reaction CF3C(O)2CHC(CF3)O* → hfac* + O* on Rh(111), hfac: hexafluoroacetylacetonate; harmonic transition-state theory on r2SCAN+rVV10//rev-vdW-DF2 (remark: the same calculation in rev-vdW-DF2 missed its lab check on barriers; the slab's lower magnetic state isn't used); log10 of the rate constant of the forward reaction in s⁻¹ at 200 °C: 9.7; log10 of the rate constant of the forward reaction in s⁻¹ at 300 °C: 10.3; log10 of the rate constant of the forward reaction in s⁻¹ at 400 °C: 10.6; lg(k_rev/s⁻¹) at 300 °C, site-normalised, unit coverages: 2.2